Cu8O7 (space group Cm, No. 8) was studied in r2SCAN (remark: without LO-TO splitting), where its highest Γ-point phonon frequency equals 657 cm^-1.

Al3InN4 (space group Cm, No. 8) was studied in r2SCAN (remark: without LO-TO splitting), where its highest Γ-point phonon frequency equals 743 cm^-1.

Within r2SCAN, Dy3CuSnS7 (space group P63) (remark: without LO-TO splitting) is found to have a highest Γ-point phonon frequency of 390 cm^-1.

Within r²SCAN+rVV10, Ni2In-type rubidium sulfide (remark: without LO-TO splitting) is found to have a highest Γ-point phonon frequency of 182 cm^-1.

VInMgO4 (space group P4_122, No. 91) was studied in r²SCAN+U (remark: without LO-TO splitting), where its highest Γ-point phonon frequency equals 691 cm^-1.

VO2 (space group I4/m) was studied in r²SCAN+U (remark: without LO-TO splitting), where its highest Γ-point phonon frequency equals 785 cm^-1. Measurements on VO2 (low-temperature phase, P21/c) find a highest zone-centre phonon of 710 cm⁻¹ (infrared-active, E perpendicular to a_m, infrared spectroscopy).

Cr2InBaO8 (space group P-3, No. 147) was studied in r²SCAN+U (remark: has imaginary modes; without LO-TO splitting), where its highest Γ-point phonon frequency equals 951 cm^-1.

Within r²SCAN+U, RbFeCl3·2H2O (space group Pcca, No. 54) (remark: without LO-TO splitting) is found to have a highest Γ-point phonon frequency of 3542 cm^-1.